substitutional Si on an Ga site near the amorphous SiO2/amorphous InGaZnO4 interface, 0.7 Å into the amorphous InGaZnO4 from interface 2, at a site bonded to 4 O
functional: DFT (r2SCAN)
remark: one site in one model; shallow levels aren't counted
Fermi-level-independent charge state in the band gap of amorphous InGaZnO4: 1 e